Computed values

formula & space group & theory & me* at 4° from c [m_0] & electron effective mass m* along a direction tilted 4° from the reciprocal axis a* [m_0] & electron effective mass along b [m_0] \\
\hline
K₂Pb₂Se₂S & No. 12 & r²SCAN+rVV10 & 0.20 & 0.87 & 1.2 \\